Computed values

When a substitutional Br impurity at the I site (Br(I)) (3-fold site) in Zr6CI12 (space group R-3, rhombohedral) (substituted fraction x = 1/24) is calculated with DFT-HSE06 (remark: doubtful: it includes the strain energy of another functional's geometry), the substitution energy is -0.53 eV.
We ran DFT-PBEsol on a (100) slab of ZnNi8Co2 (space group C2/m, monoclinic) (6.1 Å thick film) and found that its average nearest-neighbour interatomic distance is 2.351 angstrom, its film thickness measured between the outermost atomic centers is 5.160 angstrom and its shortest interatomic distance is 2.315 angstrom.
We ran SOGGA on a neutral V vacancy (3-fold site) in V4C2Si (space group Cmcm) (42-atom cell, from the pure elements) (remark: doubtful: it includes the strain energy of another functional's geometry) and found that its defect formation enthalpy ΔHf is 3.76 eV.
When a neutral Nb vacancy in TiNbAlC (space group P-3m1) (32-atom cell) is calculated with DFT-PBEsol, the N(E) within ~0.4 eV of EF is 0.426 states/eV per atom.
When a substitutional Sb impurity at the Sn site (Sb(Sn)) in SnIr (space group P-3m1, trigonal) (substituted fraction x = 1/18) is calculated with r2SCAN+D3(BJ)+SOC, the N(E) within ~0.4 eV of EF is 0.444 states/eV per atom.
When the (010) surface of Sr2PdAg (space group P21/m) (4.6 Å film) is calculated with DFT-r2SCAN (remark: doubtful), the N(E) within ~0.2 eV of EF is 0.623 states/eV per atom.
We ran DFT (LDA) on SnNbVS6 (space group P3m1) (remark: doubtful: it includes the strain energy of another functional's geometry) and found that its E_f is -0.84 eV/atom.
We ran DFT-PBEsol on a substitutional Ge impurity at the Al site (Ge(Al)) (next to 3 N) in Al3Ga3N4As2 (space group P3m1, trigonal) (substituted fraction x = 1/9) and found that its N(E) within ~0.4 eV of EF is 0.101 states/eV per atom.
When a substitutional Sb impurity at the Te site (Sb(Te)) (site 2 of 2) in Mo4S5SeTe2 (space group Pm, monoclinic) (substituted fraction x = 1/4) is calculated with r2SCAN+D3(BJ), the lattice constant a is 5.650 angstrom, the b is 3.257 angstrom, the cell parameter along the c axis is 12.99 angstrom, the average distance from the dopant site to its 3 nearest neighbors is 2.769 angstrom and the volume change per atom is -0.766 %.
When a (10-10) slab of AlNi5 (space group P-62m, hexagonal) (3.7 Å thick film) is calculated with EAM (force field), the specific surface energy is 2.17 J/m^2.
We ran DFT-r2SCAN on BaCuMnSe3 (space group Cmcm) and found that its N(E) within ~0.4 eV of EF is 0.480 states/eV per atom, its spin polarization P close to the Fermi level is 70.29 % and its maximum local spin moment is 4.251 μB.
When a substitutional Si impurity at the P site (Si(P)) in GaBP2 (space group P-4m2, tetragonal) (substituted fraction x = 1/16) is calculated with DFT-HSE06, the calculated maximum gap around the Fermi energy is 0.462 eV and the calculated occupied-unoccupied gap is 0.000 eV.